DFT results

PbAs2O6 (space group P-31m) / GW (G0W0@PBE) / theoretical band gap: 4.19 eV